Simulation summary

- RbCdInCl₆ (#149): HLE17 CBM effective mass 1.20 m0
- NbWSi (#62): r2SCAN average volume per atom 15.5 Å3/atom